First-principles data

When atomic N adsorbed on Si(111), with one CH3 on each top Si atom (coverage 0.87 per nm²) is calculated with RPBE-D3//r²SCAN+rVV10 (remark: not checked against measurements; a bond of the surface opens), the adsorption energy (negative if bound) is -3.67 eV and the adsorption energy (against half a free N2 molecule) is 1.39 eV. When AsH3 adsorbed on α-cristobalite SiO2(101) with 4.9 single silanols per nm² (coverage 0.61 per nm², intact) is calculated with HSE06-D3//r²SCAN+rVV10 (remark: the same calculation in r2SCAN+rVV10 missed its lab check), the adsorption energy (negative if bound) is -0.38 eV. We ran r²SCAN+rVV10 on atomic O adsorbed on amorphous HfO2 with 6.7 F per nm² (coverage 0.84 per nm²) (remark: not checked against measurements; one small patch, and a learned potential made the glass; the surface is metastable, as it has a lower form; a bond of the surface opens) and found that its adsorption energy (negative if bound) is -2.47 eV and its adsorption energy (against half a free O2 molecule) is 0.36 eV. When Ge(OEt)4 adsorbed on hydroxylated α-Al2O3(0001), with 15.3 bridging OH per nm² (coverage 0.73 per nm², intact) is calculated with HSE06-D3//r²SCAN+rVV10 (remark: not checked against measurements), the adsorption energy (negative if bound) is -1.25 eV. When TiBr4 adsorbed on bare Mo(110) (coverage 0.89 per nm², intact) is calculated with vdW-DF2 (remark: the same calculation in r2SCAN+rVV10 missed its lab check; partly dissociated, with a bond stretched by over 18%; at best metastable, as a reacted form is lower in r2SCAN+rVV10), the adsorption energy (negative if bound) is -2.69 eV.